Simulation summary

r2SCAN meta-GGA predicts that Hg2Mg2Te5Zn [R3m] has a theoretical smallest direct gap of 0.518 eV.